First-principles data

PET-MAD-S 1.6 (machine-learned potential) run on ScCsSeTe [No. 160] finished: frequency of the lowest Γ-point optical mode (negative values denote imaginary frequencies) = 53.30 cm^-1, lattice thermal conductivity at 300 K, averaged over x, y and z = 2.004 W/(m·K), lattice thermal conductivity perpendicular to the c axis at 300 K = 2.269 W/(m·K), lattice thermal conductivity in the c direction at 300 K = 1.473 W/(m·K), average lattice thermal conductivity of the isotopically pure crystal at 300 K = 2.014 W/(m·K)